With HSE, we obtain for a (110)-oriented surface of MnRuNiAl (space group F-43m) (4.1 Å slab) a magnetic moment of 1.12 Bohr magnetons per atom.
With r²SCAN, we obtain for a (001)-oriented surface of perovskite YRuO3 (10.2 Å slab) (remark: doubtful: a missing or small moment may come from starting with too little spin, or none) a magnetic moment of 0.20 Bohr magnetons per atom.
With DFT-LDA, we obtain for MnGeO3 (space group C2/c) (remark: not the ground state) a magnetic moment of 1.00 Bohr magnetons per atom.
Calculations on a (001)-oriented surface of Mn3Ni2 (space group P4/mmm) (7.6 Å slab) with r2SCAN+rVV10 yield a magnetic moment of 2.59 Bohr magnetons per atom.
With PBEsol+SOC, we obtain for a (101)-oriented surface of U2N2Te (space group I4/mmm) (11.0 Å slab) a magnetic moment of 0.67 Bohr magnetons per atom.
With r²SCAN, we obtain for a (100)-oriented surface of Rb2AgVSe4 (space group Fddd) (7.4 Å slab) (remark: doubtful) a magnetic moment of 0.10 Bohr magnetons per atom.
Calculations on Cs2RbMnO4 (space group Imm2) with HSE yield a magnetic moment of 0.25 Bohr magnetons per atom.
Calculations on an atomically thin sheet of Zr3VSe8 (space group R-3m) (1L) with rVV10 yield a magnetic moment of 0.10 Bohr magnetons per atom.
Calculations on ZrCo4P2 (space group P4_2/mnm) with HSE yield a magnetic moment of 0.90 Bohr magnetons per atom.
With HSE, we obtain for Sr3Fe2SnO9 (space group P-3m1) a magnetic moment of 0.53 Bohr magnetons per atom.
With HSE, we obtain for Fe3N2 (space group Pnma) a magnetic moment of 1.96 Bohr magnetons per atom.
With TPSS, we obtain for NiAsO4 (space group I4_1md) a magnetic moment of 0.17 Bohr magnetons per atom.